formula, system, functional, remark, result
a vacancy of W in free-standing monolayer WSSe (Janus 2H), -, r²SCAN+rVV10 + spin-orbit coupling, such values missed their lab check, (2-/-) CTL above the VBM 1.80 eV; (2-/-) CTL below the CBM -0.22 eV; ε(-1/-2) − E_vac -3.62 eV
amorphous carbon-doped silicon oxide (SiCOH) with a methyl/Si molar ratio of unity (represented by Si22C22O33H66), "reaction Si-O + HBr → Si-Br + H-O of one molecule with one Si-O bond, attack at the Si of one SiO3C1 unit, 1.63 Å bond taken as typical, leaving O shared by 2 Si with a bridging angle of 133°", rev-vdW-DF2 on r²SCAN+rVV10 geometries, the same calculation in r2SCAN+rVV10 missed its lab check on reaction energies; the glass is a bond-switching model, overall reaction energy from the free gas molecule and guest-free glass to the product (negative if downhill) 0.45 eV